Computed values

YSc3B8 (P6/mmm, #191)
functional: MACE-MPA-0 (machine-learned potential)
Debye temperature derived from elastic moduli: 954.1 K

B12GeC2 (Cm)
functional: MACE-MPA-0 (machine-learned potential)
Debye temperature derived from elastic moduli: 1062 K

Cd4Te3S (P-43m)
functional: CHGNet 0.3.0+D3(BJ) (machine-learned potential)
Debye temperature derived from elastic moduli: 54.32 K

Cs7K5In2As6 (Pm, #6)
functional: PET-OMat-S (machine-learned potential)
Debye temperature derived from elastic moduli: 108.0 K

HfZrTi4V2Si8 (Cmmm, #65)
functional: PET-OMat-S (machine-learned potential)
Debye temperature derived from elastic moduli: 399.3 K

Zn2SnGeO6 (C2/m, #12)
functional: SevenNet-0+D3(BJ) (machine-learned potential)
Debye temperature derived from elastic moduli: 473.9 K

Mg6TeSeO12 (R-3, #148)
functional: MACE-MPA-0+D3(BJ) (machine-learned potential)
Debye temperature derived from elastic moduli: 631.1 K

In4P2AsSb (Cm)
functional: DFT (PBEsol)
remark: doubtful
Debye temperature derived from elastic moduli: 244.8 K

ordered GeTe0.75S0.25 (Pm-3m, #221)
functional: DFT (PBE)
Debye temperature derived from elastic moduli: 301.1 K

ordered Zn0.5Cd0.5S (P-4m2, #115)
functional: r2SCAN+D3(BJ)
Debye temperature derived from elastic moduli: 272.7 K

TeSe (C2, #5)
functional: rVV10
Debye temperature derived from elastic moduli: 173.2 K

NaLiGeTeO6 (R3, #146)
functional: DFT (PBEsol)
Debye temperature derived from elastic moduli: 396.1 K

ScIn3Al2N6 (Cm, #8)
functional: PET-OMat-S (machine-learned potential)
Debye temperature derived from elastic moduli: 482.3 K

lanthanum scandium oxide (P2_1/m, #11)
functional: MACE-MPA-0 (machine-learned potential)
Debye temperature derived from elastic moduli: 399.6 K

Al2NP (R-3m)
functional: DFT (PBEsol)
Debye temperature derived from elastic moduli: 554.2 K

In5P2As2Sb (Imm2, #44)
functional: MACE-MPA-0+D3(BJ) (machine-learned potential)
Debye temperature derived from elastic moduli: 219.0 K

Cu2InGaSe4 (I-42m, #121)
functional: PET-MAD-S 1.6 (machine-learned potential)
Debye temperature derived from elastic moduli: 243.6 K

Sn2GeSiO8 (P2/m, #10)
functional: MACE-MPA-0 (machine-learned potential)
Debye temperature derived from elastic moduli: 650.8 K

V2CrFe (P4/mmm, #123)
functional: DFT (PBEsol)
Debye temperature derived from elastic moduli: 529.5 K

Co3Au (Pm-3m)
functional: DFT (PBE)
Debye temperature derived from elastic moduli: 388.4 K

ScZnInO4 (R3m, #160)
functional: DFT (PBE)
Debye temperature derived from elastic moduli: 446.0 K

Mg3CdH8 (Cmmm)
functional: SevenNet-0 (machine-learned potential)
Debye temperature derived from elastic moduli: 397.2 K

Ba2ZrSnO6 (Fm-3m, #225)
functional: MACE-MPA-0 (machine-learned potential)
Debye temperature derived from elastic moduli: 483.3 K

Ba4CdSnAs4 (Cm, #8)
functional: PET-MAD-S 1.6 (machine-learned potential)
Debye temperature derived from elastic moduli: 190.8 K